Relaxed structures from a DFT study of the etch step (*Ge)(*GeH)Ge(OH)2 + HF(g) → (*Ge)GeF(OH)2 + *GeH2 (HF breaking the Ge-Ge chain bond; once the site has reacted with 1 H2O) on Ge(110), with one H on each top Ge atom

They can include metastable forms, forms that only their symmetry keeps from distorting, and reference structures, such as a clean host or a free molecule. Many lattices were held, and may come from another functional. Learned potentials proposed many of the starting structures, and made any amorphous part.

A slab (1 F, 60 Ge, 27 H and 2 O atoms), relaxed in r2SCAN+rVV10 with the first 24 atoms held:
90
Lattice="11.9997 0 0 0 11.3135 0 0 0 27.5" pbc="T T F"
H 2 0.518 6
H 6 0.518 6
H 10 0.518 6
H 0 3.724 6
H 4 3.724 6
H 8 3.724 6
H 2 6.175 6
H 6 6.175 6
H 10 6.175 6
H 0 9.381 6
H 4 9.381 6
H 8 9.381 6
Ge 2 1.414 7.253
Ge 6 1.414 7.253
Ge 10 1.414 7.253
Ge 0 2.828 7.253
Ge 4 2.828 7.253
Ge 8 2.828 7.253
Ge 2 7.071 7.253
Ge 6 7.071 7.253
Ge 10 7.071 7.253
Ge 0 8.485 7.253
Ge 4 8.485 7.253
Ge 8 8.485 7.253
Ge 2.006 0.003 9.23
Ge 4.003 4.244 9.241
Ge 7.992 4.236 9.247
Ge 11.99 4.236 9.233
Ge 1.99 5.646 9.229
Ge 6 5.659 9.237
Ge 9.995 5.657 9.237
Ge 0.009 9.909 9.23
Ge 4.001 9.902 9.238
Ge 7.999 9.905 9.234
Ge 10 11.31 9.238
Ge 6.003 0.004 9.251
Ge 2.001 1.407 11.228
Ge 9.992 1.396 11.243
Ge 4.002 2.818 11.235
Ge 11.989 2.811 11.22
Ge 1.984 7.054 11.22
Ge 6.001 7.083 11.222
Ge 10.019 7.113 11.201
Ge 0.008 8.523 11.236
Ge 3.978 8.462 11.217
Ge 8.004 8.501 11.232
Ge 5.992 1.396 11.277
Ge 8.002 2.817 11.251
Ge 2.005 -0.001 13.228
Ge 4.047 4.245 13.221
Ge 11.985 4.236 13.193
Ge 8.051 4.303 13.187
Ge 1.996 5.605 13.192
Ge 6.037 5.67 13.207
Ge 10.036 5.72 13.184
Ge 11.98 9.942 13.244
Ge 5.956 11.205 13.229
Ge 9.953 0.035 13.282
Ge 3.949 9.807 13.251
Ge 7.996 9.869 13.264
Ge 1.985 1.495 15.159
Ge 4.046 2.824 15.215
Ge 11.977 2.836 15.18
Ge 1.958 6.994 15.165
Ge 6.017 7.038 15.213
Ge 10.034 7.116 15.194
Ge 3.963 8.335 15.222
Ge 8.003 8.447 15.244
Ge 0.032 8.483 15.186
Ge 9.952 1.488 15.263
Ge 5.593 0.907 15.424
Ge 8.359 3.319 15.38
H 6.999 3.2 16.078
H 9.115 4.407 16.174
O 7.164 0.71 16.254
H 1.943 0.595 16.434
H 0.035 3.756 16.425
H 1.896 6.09 16.421
H 6.031 6.09 16.439
H 10 0.623 16.54
H 4.01 3.708 16.501
H 10.115 6.232 16.458
H 3.879 9.103 16.547
H 8 9.348 16.497
H 0.084 9.356 16.465
H 3.734 0.08 16.611
O 4.686 11.222 16.604
H 7.016 0.828 17.204
H 5.121 3.005 17.775
F 5.728 2.556 18.321

A slab (1 F, 60 Ge, 27 H and 2 O atoms), relaxed in r2SCAN+rVV10 with the first 24 atoms held:
90
Lattice="11.9997 0 0 0 11.3135 0 0 0 27.5" pbc="T T F"
H 2 0.518 6
H 6 0.518 6
H 10 0.518 6
H 0 3.724 6
H 4 3.724 6
H 8 3.724 6
H 2 6.175 6
H 6 6.175 6
H 10 6.175 6
H 0 9.381 6
H 4 9.381 6
H 8 9.381 6
Ge 2 1.414 7.253
Ge 6 1.414 7.253
Ge 10 1.414 7.253
Ge 0 2.828 7.253
Ge 4 2.828 7.253
Ge 8 2.828 7.253
Ge 2 7.071 7.253
Ge 6 7.071 7.253
Ge 10 7.071 7.253
Ge 0 8.485 7.253
Ge 4 8.485 7.253
Ge 8 8.485 7.253
Ge 4.007 4.234 9.24
Ge 7.99 4.233 9.237
Ge 11.997 4.236 9.232
Ge 2.001 5.653 9.231
Ge 6 5.661 9.238
Ge 9.993 5.656 9.23
Ge 0.002 9.922 9.214
Ge 4.012 9.904 9.243
Ge 2.011 11.305 9.226
Ge 9.989 11.304 9.229
Ge 6.004 0.013 9.282
Ge 7.991 9.898 9.252
Ge 2.005 1.366 11.237
Ge 9.991 1.368 11.242
Ge 0 2.771 11.192
Ge 3.987 2.799 11.228
Ge 8.011 2.803 11.228
Ge 1.986 7.12 11.184
Ge 6.002 7.084 11.227
Ge 10.014 7.133 11.175
Ge 0.003 8.542 11.209
Ge 4.006 8.504 11.25
Ge 5.998 1.4 11.347
Ge 7.992 8.516 11.276
Ge 0.016 4.219 13.129
Ge 3.959 4.292 13.137
Ge 8.073 4.325 13.116
Ge 1.962 5.677 13.122
Ge 10.078 5.681 13.098
Ge 6.005 5.628 13.177
Ge 11.991 9.904 13.248
Ge 3.976 9.823 13.329
Ge 2.012 11.294 13.268
Ge 9.976 11.301 13.278
Ge 8.001 9.839 13.37
Ge 5.969 11.251 13.384
H 6.918 2.274 15.019
Ge 0.016 2.861 15.133
Ge 10.063 6.955 15.138
Ge 1.977 1.458 15.205
Ge 10.049 1.473 15.211
Ge 8.246 3.065 15.159
Ge 3.688 3.153 15.241
Ge 5.995 6.941 15.205
Ge 1.945 6.989 15.154
Ge 11.993 8.427 15.183
Ge 3.974 8.294 15.252
Ge 8.037 8.26 15.27
H 5.081 2.665 15.614
Ge 6.027 0.675 15.818
O 7.495 11.06 16.235
H 3.315 4.18 16.319
H 10.149 5.99 16.346
H 0.03 3.788 16.374
H 8.152 3.939 16.421
H 5.973 5.972 16.413
H 1.85 6.06 16.386
O 4.515 11.26 16.438
H 1.897 0.647 16.514
H 10.086 0.676 16.531
H 11.986 9.295 16.466
H 3.916 9.044 16.589
H 8.151 8.884 16.667
F 6.215 1.755 17.245
H 7.737 11.241 17.152
H 4.384 0.247 17.348

A slab (1 F, 60 Ge, 27 H and 2 O atoms), relaxed in r2SCAN+rVV10 with the first 24 atoms held:
90
Lattice="11.9997 0 0 0 11.3135 0 0 0 27.5" pbc="T T F"
H 2 0.518 6
H 6 0.518 6
H 10 0.518 6
H 0 3.724 6
H 4 3.724 6
H 8 3.724 6
H 2 6.175 6
H 6 6.175 6
H 10 6.175 6
H 0 9.381 6
H 4 9.381 6
H 8 9.381 6
Ge 2 1.414 7.253
Ge 6 1.414 7.253
Ge 10 1.414 7.253
Ge 0 2.828 7.253
Ge 4 2.828 7.253
Ge 8 2.828 7.253
Ge 2 7.071 7.253
Ge 6 7.071 7.253
Ge 10 7.071 7.253
Ge 0 8.485 7.253
Ge 4 8.485 7.253
Ge 8 8.485 7.253
Ge 2.012 0.005 9.231
Ge 4.004 4.233 9.249
Ge 7.988 4.236 9.234
Ge 11.993 4.238 9.231
Ge 1.997 5.643 9.227
Ge 5.995 5.659 9.239
Ge 9.993 5.656 9.234
Ge 0.015 9.914 9.225
Ge 4.006 9.904 9.243
Ge 7.992 9.904 9.236
Ge 9.998 11.303 9.231
Ge 6.004 0.014 9.27
Ge 2.002 1.396 11.238
Ge 9.99 1.391 11.229
Ge 8.004 2.825 11.233
Ge 11.989 2.801 11.21
Ge 1.997 7.051 11.217
Ge 5.987 7.079 11.23
Ge 10.02 7.139 11.177
Ge 0.023 8.517 11.218
Ge 3.979 8.48 11.235
Ge 7.986 8.505 11.238
Ge 5.997 1.392 11.323
Ge 4.005 2.808 11.25
Ge 8.111 4.378 13.111
Ge 4.048 4.212 13.248
Ge 11.991 4.237 13.172
Ge 2.01 5.591 13.181
Ge 6.035 5.661 13.216
Ge 10.082 5.762 13.154
Ge 11.981 9.893 13.247
Ge 1.986 11.298 13.243
Ge 9.97 11.309 13.246
Ge 3.954 9.82 13.285
Ge 7.983 9.872 13.276
Ge 5.95 11.24 13.336
H 6.779 2.421 14.754
Ge 8.156 3.049 15.107
Ge 9.954 1.449 15.207
Ge 1.915 1.485 15.172
Ge 11.927 2.855 15.17
Ge 1.946 6.957 15.165
Ge 6.012 7.033 15.226
Ge 10.008 7.074 15.203
Ge 3.942 8.306 15.226
Ge 0.015 8.438 15.208
Ge 7.999 8.439 15.249
Ge 3.933 2.849 15.285
Ge 5.578 1.039 15.538
H 1.86 0.582 16.445
H 11.965 3.762 16.424
H 7.966 3.858 16.401
H 1.894 6.044 16.415
H 10.035 6.095 16.402
H 9.926 0.62 16.505
H 3.874 3.762 16.525
H 6.027 6.092 16.454
H 0.08 9.328 16.474
H 8.018 9.341 16.501
O 6.993 0.993 16.64
H 3.819 9.04 16.569
O 4.603 11.221 16.619
H 3.642 11.285 16.564
H 6.863 0.326 17.336
H 5.369 10.42 17.66
F 6.09 10.066 18.202

A slab (1 F, 60 Ge, 27 H and 2 O atoms), relaxed in r2SCAN+rVV10 with the first 24 atoms held:
90
Lattice="11.9997 0 0 0 11.3135 0 0 0 27.5" pbc="T T F"
H 2 0.518 6
H 6 0.518 6
H 10 0.518 6
H 0 3.724 6
H 4 3.724 6
H 8 3.724 6
H 2 6.175 6
H 6 6.175 6
H 10 6.175 6
H 0 9.381 6
H 4 9.381 6
H 8 9.381 6
Ge 2 1.414 7.253
Ge 6 1.414 7.253
Ge 10 1.414 7.253
Ge 0 2.828 7.253
Ge 4 2.828 7.253
Ge 8 2.828 7.253
Ge 2 7.071 7.253
Ge 6 7.071 7.253
Ge 10 7.071 7.253
Ge 0 8.485 7.253
Ge 4 8.485 7.253
Ge 8 8.485 7.253
Ge 2.01 0.006 9.239
Ge 0.001 4.238 9.231
Ge 4.003 4.234 9.248
Ge 7.993 4.241 9.235
Ge 2.002 5.653 9.233
Ge 5.994 5.659 9.239
Ge 10.001 5.656 9.234
Ge 0.015 9.91 9.228
Ge 4 9.897 9.249
Ge 7.992 9.904 9.231
Ge 9.999 11.299 9.226
Ge 5.998 0.004 9.258
Ge 9.996 1.389 11.219
Ge 4 2.81 11.249
Ge 8.002 2.807 11.22
Ge 11.995 2.798 11.206
Ge 2.001 7.064 11.225
Ge 5.983 7.084 11.226
Ge 10.021 7.126 11.184
Ge 0.021 8.52 11.229
Ge 7.992 8.494 11.222
Ge 2.005 1.389 11.258
Ge 5.993 1.391 11.295
Ge 3.984 8.499 11.263
Ge 8.059 4.337 13.11
Ge 4.035 4.218 13.244
Ge 11.977 4.237 13.161
Ge 1.997 5.596 13.179
Ge 6.019 5.664 13.208
Ge 10.049 5.729 13.153
Ge 9.975 11.307 13.233
Ge 2.003 0.012 13.295
Ge 3.972 9.842 13.327
Ge 0.004 9.913 13.251
Ge 8.004 9.856 13.255
Ge 5.998 11.253 13.303
Ge 9.96 1.481 15.169
Ge 11.952 2.869 15.161
Ge 8.262 3.223 15.227
Ge 1.954 6.961 15.164
Ge 6.023 7.022 15.224
Ge 10.032 7.075 15.187
Ge 0.028 8.448 15.197
Ge 8.015 8.424 15.227
Ge 1.92 1.477 15.259
Ge 3.931 2.87 15.289
Ge 3.96 8.3 15.252
Ge 5.496 0.987 15.501
H 6.823 2.839 15.636
H 8.717 4.22 16.312
O 4.27 11.253 16.27
H 11.894 3.792 16.403
H 1.887 6.047 16.413
H 6.068 6.071 16.445
H 10.077 6.144 16.42
H 1.76 0.635 16.537
H 9.899 0.633 16.471
H 3.956 3.793 16.52
H 0.07 9.323 16.472
H 8.053 9.335 16.474
H 7.647 0.901 16.596
H 3.842 8.942 16.641
O 6.734 0.686 16.826
H 4.661 10.647 16.921
H 6.438 10.742 17.656
F 6.014 9.959 18.04

A slab (1 F, 60 Ge, 27 H and 2 O atoms), relaxed in r2SCAN+rVV10 with the first 24 atoms held:
90
Lattice="11.9997 0 0 0 11.3135 0 0 0 27.5" pbc="T T F"
H 2 0.518 6
H 6 0.518 6
H 10 0.518 6
H 0 3.724 6
H 4 3.724 6
H 8 3.724 6
H 2 6.175 6
H 6 6.175 6
H 10 6.175 6
H 0 9.381 6
H 4 9.381 6
H 8 9.381 6
Ge 2 1.414 7.253
Ge 6 1.414 7.253
Ge 10 1.414 7.253
Ge 0 2.828 7.253
Ge 4 2.828 7.253
Ge 8 2.828 7.253
Ge 2 7.071 7.253
Ge 6 7.071 7.253
Ge 10 7.071 7.253
Ge 0 8.485 7.253
Ge 4 8.485 7.253
Ge 8 8.485 7.253
Ge 2.011 0.006 9.239
Ge 4.001 4.235 9.248
Ge 7.991 4.241 9.237
Ge 11.998 4.238 9.231
Ge 1.998 5.652 9.232
Ge 5.993 5.659 9.238
Ge 9.999 5.656 9.235
Ge 0.015 9.911 9.227
Ge 4 9.898 9.248
Ge 7.993 9.905 9.231
Ge 10 11.3 9.226
Ge 5.998 0.004 9.256
Ge 9.997 1.389 11.22
Ge 4.002 2.811 11.249
Ge 8.005 2.807 11.222
Ge 11.996 2.8 11.208
Ge 1.999 7.062 11.224
Ge 5.983 7.082 11.225
Ge 10.02 7.124 11.188
Ge 0.02 8.52 11.228
Ge 7.991 8.492 11.221
Ge 2.006 1.392 11.257
Ge 5.995 1.393 11.289
Ge 3.983 8.494 11.258
Ge 8.052 4.33 13.118
Ge 4.032 4.221 13.242
Ge 11.975 4.238 13.164
Ge 1.994 5.596 13.179
Ge 6.017 5.662 13.206
Ge 10.041 5.728 13.16
Ge 0.004 9.918 13.246
Ge 9.971 11.307 13.233
Ge 2.007 0.011 13.29
Ge 3.971 9.835 13.321
Ge 8.002 9.854 13.254
Ge 5.995 11.247 13.29
Ge 9.965 1.478 15.173
Ge 11.96 2.861 15.157
Ge 1.953 6.965 15.163
Ge 6.024 7.016 15.222
Ge 10.032 7.085 15.187
Ge 3.964 8.298 15.249
Ge 8.01 8.425 15.229
Ge 0.03 8.457 15.192
Ge 1.934 1.475 15.253
Ge 3.941 2.876 15.287
Ge 8.292 3.248 15.25
Ge 5.499 0.989 15.483
H 6.873 2.924 15.765
H 8.845 4.268 16.267
O 4.283 11.254 16.262
H 11.903 3.781 16.402
H 1.878 6.051 16.411
H 6.073 6.061 16.44
H 10.086 6.166 16.429
H 1.773 0.634 16.531
H 9.917 0.631 16.475
H 3.961 3.792 16.524
H 0.072 9.332 16.468
H 8.042 9.335 16.475
H 7.649 0.952 16.601
H 3.851 8.95 16.632
O 6.739 0.706 16.807
H 4.68 10.666 16.928
H 6.444 10.788 17.693
F 6.017 10.022 18.101

A slab (1 F, 60 Ge, 27 H and 2 O atoms), relaxed in r2SCAN+rVV10 with the first 24 atoms held:
90
Lattice="11.9997 0 0 0 11.3135 0 0 0 27.5" pbc="T T F"
H 2 0.518 6
H 6 0.518 6
H 10 0.518 6
H 0 3.724 6
H 4 3.724 6
H 8 3.724 6
H 2 6.175 6
H 6 6.175 6
H 10 6.175 6
H 0 9.381 6
H 4 9.381 6
H 8 9.381 6
Ge 2 1.414 7.253
Ge 6 1.414 7.253
Ge 10 1.414 7.253
Ge 0 2.828 7.253
Ge 4 2.828 7.253
Ge 8 2.828 7.253
Ge 2 7.071 7.253
Ge 6 7.071 7.253
Ge 10 7.071 7.253
Ge 0 8.485 7.253
Ge 4 8.485 7.253
Ge 8 8.485 7.253
Ge 2.01 0.005 9.23
Ge 4.003 4.233 9.248
Ge 7.988 4.236 9.233
Ge 11.992 4.238 9.231
Ge 1.996 5.643 9.227
Ge 5.995 5.659 9.239
Ge 9.993 5.656 9.233
Ge 0.015 9.914 9.225
Ge 4.004 9.904 9.243
Ge 7.991 9.905 9.235
Ge 9.998 11.303 9.23
Ge 6.003 0.015 9.268
Ge 1.999 1.397 11.237
Ge 9.988 1.391 11.228
Ge 4.003 2.806 11.247
Ge 8.004 2.827 11.233
Ge 11.986 2.802 11.21
Ge 1.995 7.051 11.216
Ge 5.986 7.081 11.228
Ge 10.019 7.141 11.174
Ge 0.022 8.517 11.217
Ge 3.977 8.48 11.234
Ge 7.986 8.505 11.237
Ge 5.997 1.392 11.321
Ge 8.113 4.383 13.11
Ge 4.048 4.212 13.242
Ge 11.988 4.239 13.171
Ge 2.01 5.59 13.179
Ge 6.034 5.661 13.21
Ge 10.081 5.768 13.154
Ge 11.978 9.894 13.247
Ge 1.982 11.301 13.243
Ge 9.967 11.31 13.246
Ge 3.946 9.818 13.283
Ge 7.981 9.871 13.274
Ge 5.944 11.234 13.325
H 6.801 2.378 14.687
Ge 8.149 3.04 15.097
Ge 1.918 1.491 15.17
Ge 9.958 1.45 15.208
Ge 11.929 2.858 15.17
Ge 1.944 6.956 15.164
Ge 6.007 7.03 15.222
Ge 10.006 7.08 15.205
Ge 3.939 8.306 15.224
Ge 0.015 8.44 15.209
Ge 7.992 8.44 15.248
Ge 3.939 2.852 15.278
Ge 5.581 1.039 15.521
H 1.866 0.589 16.444
H 7.901 3.829 16.392
H 11.965 3.765 16.424
H 1.892 6.043 16.413
H 6.022 6.085 16.447
H 10.031 6.097 16.402
H 9.93 0.621 16.506
H 3.884 3.765 16.518
H 0.083 9.332 16.474
H 7.998 9.344 16.5
O 7.002 1.003 16.615
H 3.822 9.041 16.568
O 4.612 11.213 16.602
H 3.652 11.305 16.572
H 6.862 0.376 17.347
H 5.37 10.527 17.725
F 6.081 10.242 18.32

A slab (1 F, 60 Ge, 27 H and 2 O atoms), relaxed in r2SCAN+rVV10 with the first 24 atoms held:
90
Lattice="11.9997 0 0 0 11.3135 0 0 0 27.5" pbc="T T F"
H 2 0.518 6
H 6 0.518 6
H 10 0.518 6
H 0 3.724 6
H 4 3.724 6
H 8 3.724 6
H 2 6.175 6
H 6 6.175 6
H 10 6.175 6
H 0 9.381 6
H 4 9.381 6
H 8 9.381 6
Ge 2 1.414 7.253
Ge 6 1.414 7.253
Ge 10 1.414 7.253
Ge 0 2.828 7.253
Ge 4 2.828 7.253
Ge 8 2.828 7.253
Ge 2 7.071 7.253
Ge 6 7.071 7.253
Ge 10 7.071 7.253
Ge 0 8.485 7.253
Ge 4 8.485 7.253
Ge 8 8.485 7.253
Ge 2.014 0.001 9.23
Ge 7.986 4.233 9.235
Ge 11.997 4.234 9.227
Ge 2.001 5.641 9.225
Ge 5.996 5.659 9.24
Ge 9.996 5.65 9.227
Ge 0.008 9.923 9.217
Ge 4.009 9.906 9.24
Ge 7.991 9.907 9.238
Ge 9.993 11.308 9.227
Ge 6.001 0.017 9.297
Ge 4.011 4.225 9.253
Ge 2.011 1.385 11.24
Ge 9.987 1.39 11.225
Ge 0 2.78 11.188
Ge 8.008 2.833 11.244
Ge 1.983 7.087 11.187
Ge 5.996 7.074 11.235
Ge 10.023 7.125 11.171
Ge 0.012 8.533 11.207
Ge 3.991 8.478 11.222
Ge 7.995 8.493 11.229
Ge 3.996 2.818 11.271
Ge 6.002 1.411 11.376
Ge 0.002 4.219 13.13
Ge 8.076 4.35 13.144
Ge 1.971 5.643 13.133
Ge 10.077 5.693 13.107
Ge 9.984 0.005 13.245
Ge 3.989 4.281 13.219
Ge 6.015 5.668 13.227
Ge 11.994 9.913 13.235
Ge 2.004 0.006 13.267
Ge 3.934 9.798 13.283
Ge 8.041 9.818 13.293
Ge 5.974 11.151 13.368
H 6.813 2.177 14.758
Ge 11.974 2.856 15.125
Ge 8.089 2.958 15.1
Ge 1.92 6.975 15.143
Ge 10.071 6.981 15.139
Ge 1.954 1.473 15.221
Ge 9.992 1.48 15.187
Ge 3.93 8.301 15.23
Ge -0.001 8.446 15.179
Ge 3.735 3.11 15.331
Ge 6.021 7.034 15.252
Ge 8.087 8.343 15.25
H 5.117 2.609 15.749
Ge 5.879 0.206 15.868
H 7.866 3.764 16.389
H 11.975 3.787 16.363
H 3.331 4.155 16.382
H 10.137 6.018 16.351
H 1.831 6.059 16.387
H 1.786 0.62 16.493
H 10.012 0.627 16.473
H 6.01 6.066 16.462
H 3.71 9.13 16.518
H 8.34 9.197 16.508
H 0.009 9.313 16.462
F 6.071 9.852 16.467
O 4.358 0.492 16.765
O 7.173 0.952 16.844
H 4.034 10.942 17.058
H 7.208 0.485 17.689

A slab (1 F, 60 Ge, 27 H and 2 O atoms), relaxed in r2SCAN+rVV10 with the first 24 atoms held:
90
Lattice="11.9997 0 0 0 11.3135 0 0 0 27.5" pbc="T T F"
H 2 0.518 6
H 6 0.518 6
H 10 0.518 6
H 0 3.724 6
H 4 3.724 6
H 8 3.724 6
H 2 6.175 6
H 6 6.175 6
H 10 6.175 6
H 0 9.381 6
H 4 9.381 6
H 8 9.381 6
Ge 2 1.414 7.253
Ge 6 1.414 7.253
Ge 10 1.414 7.253
Ge 0 2.828 7.253
Ge 4 2.828 7.253
Ge 8 2.828 7.253
Ge 2 7.071 7.253
Ge 6 7.071 7.253
Ge 10 7.071 7.253
Ge 0 8.485 7.253
Ge 4 8.485 7.253
Ge 8 8.485 7.253
Ge 2.013 0.006 9.234
Ge 0.003 4.235 9.226
Ge 7.986 4.235 9.234
Ge 2.005 5.644 9.228
Ge 10.001 5.645 9.224
Ge 5.995 5.658 9.24
Ge 0.009 9.924 9.217
Ge 4.006 9.909 9.236
Ge 7.992 9.907 9.232
Ge 9.993 11.308 9.225
Ge 6.001 0.017 9.303
Ge 4.013 4.222 9.258
Ge 2.012 1.393 11.244
Ge 9.987 1.396 11.217
Ge 0 2.785 11.19
Ge 8.007 2.839 11.244
Ge 1.981 7.087 11.195
Ge 5.988 7.076 11.232
Ge 10.03 7.117 11.166
Ge 0.013 8.537 11.209
Ge 3.988 8.485 11.218
Ge 7.998 8.475 11.203
Ge 4.002 2.821 11.285
Ge 6.008 1.409 11.391
Ge 11.995 4.213 13.14
Ge 8.069 4.356 13.145
Ge 1.969 5.636 13.142
Ge 10.074 5.693 13.11
Ge 9.984 0.007 13.229
Ge 3.996 4.283 13.238
Ge 6.015 5.682 13.233
Ge 8.062 9.799 13.248
Ge 0 9.928 13.231
Ge 2.01 0.025 13.278
Ge 3.938 9.814 13.273
Ge 6.007 11.124 13.384
H 6.719 2.238 14.785
Ge 11.935 2.841 15.136
Ge 8.035 2.966 15.102
Ge 1.906 6.984 15.144
Ge 10.072 6.986 15.14
Ge 1.942 1.491 15.238
Ge 9.937 1.476 15.173
Ge 6.024 7.072 15.248
Ge 3.914 8.312 15.203
Ge 8.1 8.365 15.224
Ge 11.992 8.464 15.173
Ge 3.675 3.188 15.384
Ge 5.967 0.094 15.914
H 5.011 2.797 16.005
H 3.088 4.281 16.291
H 7.874 3.796 16.384
H 11.922 3.779 16.37
H 10.13 6.035 16.36
H 1.814 6.105 16.41
H 8.361 9.275 16.438
F 4.323 0.446 16.463
H 1.817 0.627 16.508
H 9.942 0.612 16.454
H 6.016 6.122 16.473
H 3.676 9.178 16.468
H 0.002 9.325 16.459
O 7.05 1.101 16.914
O 6.127 9.894 16.869
H 5.238 9.672 17.183
H 7.24 0.573 17.703

A slab (1 F, 60 Ge, 27 H and 2 O atoms), relaxed in r2SCAN+rVV10 with the first 24 atoms held:
90
Lattice="11.9997 0 0 0 11.3135 0 0 0 27.5" pbc="T T F"
H 2 0.518 6
H 6 0.518 6
H 10 0.518 6
H 0 3.724 6
H 4 3.724 6
H 8 3.724 6
H 2 6.175 6
H 6 6.175 6
H 10 6.175 6
H 0 9.381 6
H 4 9.381 6
H 8 9.381 6
Ge 2 1.414 7.253
Ge 6 1.414 7.253
Ge 10 1.414 7.253
Ge 0 2.828 7.253
Ge 4 2.828 7.253
Ge 8 2.828 7.253
Ge 2 7.071 7.253
Ge 6 7.071 7.253
Ge 10 7.071 7.253
Ge 0 8.485 7.253
Ge 4 8.485 7.253
Ge 8 8.485 7.253
Ge 2.013 0.001 9.231
Ge 0 4.234 9.226
Ge 7.987 4.235 9.236
Ge 2.002 5.644 9.227
Ge 9.999 5.648 9.225
Ge 5.996 5.659 9.24
Ge 0.007 9.922 9.218
Ge 4.007 9.905 9.24
Ge 7.991 9.906 9.238
Ge 9.992 11.307 9.226
Ge 6 0.016 9.292
Ge 4.011 4.226 9.254
Ge 2.011 1.385 11.242
Ge 9.988 1.39 11.222
Ge 0.002 2.781 11.188
Ge 8.01 2.833 11.244
Ge 1.98 7.088 11.193
Ge 5.991 7.076 11.233
Ge 10.024 7.121 11.168
Ge 0.01 8.535 11.211
Ge 3.987 8.483 11.226
Ge 7.995 8.486 11.224
Ge 3.994 2.82 11.274
Ge 6.003 1.415 11.361
Ge 11.998 4.22 13.129
Ge 8.067 4.346 13.146
Ge 1.969 5.643 13.14
Ge 10.071 5.69 13.105
Ge 9.979 0.001 13.238
Ge 3.989 4.281 13.224
Ge 6.011 5.67 13.224
Ge 11.996 9.921 13.236
Ge 2.008 0.015 13.277
Ge 3.939 9.806 13.289
Ge 8.043 9.807 13.287
Ge 5.986 11.154 13.336
H 6.752 2.255 14.866
Ge 11.947 2.854 15.122
Ge 8.082 2.981 15.125
Ge 1.919 6.984 15.147
Ge 10.073 6.98 15.137
Ge 1.942 1.489 15.23
Ge 9.965 1.474 15.177
Ge 3.932 8.308 15.238
Ge 8.084 8.336 15.249
Ge 11.995 8.452 15.175
Ge 6.016 7.03 15.25
Ge 3.69 3.166 15.362
Ge 5.909 0.236 15.814
H 5.049 2.742 15.913
H 3.173 4.25 16.321
H 7.951 3.814 16.41
H 11.937 3.788 16.358
H 10.145 6.021 16.351
H 1.816 6.086 16.4
F 6.072 9.868 16.391
H 1.772 0.636 16.503
H 9.998 0.621 16.462
H 6.005 6.056 16.456
H 3.719 9.128 16.533
H 8.335 9.188 16.509
H 11.996 9.317 16.46
O 4.36 0.507 16.661
O 7.185 0.929 16.854
H 4.051 10.955 16.964
H 7.275 0.354 17.626

A slab (1 F, 60 Ge, 27 H and 2 O atoms), relaxed in r2SCAN+rVV10 with the first 24 atoms held:
90
Lattice="11.9997 0 0 0 11.3135 0 0 0 27.5" pbc="T T F"
H 2 0.518 6
H 6 0.518 6
H 10 0.518 6
H 0 3.724 6
H 4 3.724 6
H 8 3.724 6
H 2 6.175 6
H 6 6.175 6
H 10 6.175 6
H 0 9.381 6
H 4 9.381 6
H 8 9.381 6
Ge 2 1.414 7.253
Ge 6 1.414 7.253
Ge 10 1.414 7.253
Ge 0 2.828 7.253
Ge 4 2.828 7.253
Ge 8 2.828 7.253
Ge 2 7.071 7.253
Ge 6 7.071 7.253
Ge 10 7.071 7.253
Ge 0 8.485 7.253
Ge 4 8.485 7.253
Ge 8 8.485 7.253
Ge 2.015 0.007 9.236
Ge 0.003 4.233 9.228
Ge 7.985 4.234 9.234
Ge 2.004 5.644 9.228
Ge 10.001 5.642 9.222
Ge 5.994 5.658 9.241
Ge 0.01 9.925 9.217
Ge 4.007 9.908 9.238
Ge 7.992 9.907 9.233
Ge 9.994 11.308 9.226
Ge 6.002 0.018 9.302
Ge 4.012 4.221 9.259
Ge 9.986 1.396 11.219
Ge 0.001 2.784 11.194
Ge 8.007 2.838 11.245
Ge 1.978 7.083 11.199
Ge 5.983 7.075 11.233
Ge 10.031 7.115 11.163
Ge 0.011 8.537 11.209
Ge 3.983 8.486 11.222
Ge 7.998 8.469 11.201
Ge 2.013 1.391 11.25
Ge 4.001 2.821 11.289
Ge 6.008 1.409 11.387
Ge 11.988 4.21 13.149
Ge 8.068 4.357 13.143
Ge 1.966 5.63 13.148
Ge 10.072 5.695 13.111
Ge 9.976 0.005 13.231
Ge 3.996 4.279 13.246
Ge 6.013 5.681 13.233
Ge 8.062 9.79 13.247
Ge 11.996 9.93 13.231
Ge 2.005 0.026 13.287
Ge 3.936 9.816 13.28
Ge 6.011 11.12 13.371
H 6.688 2.269 14.79
Ge 11.907 2.837 15.146
Ge 8.017 2.975 15.105
Ge 1.902 6.986 15.146
Ge 10.07 6.988 15.141
Ge 1.918 1.492 15.248
Ge 9.909 1.471 15.177
Ge 3.913 8.308 15.208
Ge 8.095 8.362 15.23
Ge 11.989 8.465 15.172
Ge 6.021 7.067 15.251
Ge 3.646 3.193 15.396
Ge 5.962 0.106 15.889
H 4.967 2.809 16.051
H 3.043 4.297 16.279
F 4.296 0.425 16.39
H 7.874 3.813 16.384
H 11.894 3.775 16.379
H 10.133 6.035 16.36
H 1.805 6.115 16.418
H 8.357 9.271 16.444
H 1.795 0.628 16.518
H 9.91 0.607 16.459
H 6.011 6.115 16.474
H 3.678 9.164 16.482
H -0.001 9.327 16.459
O 6.995 1.138 16.917
O 6.128 9.912 16.851
H 5.24 9.679 17.157
H 7.175 0.616 17.712
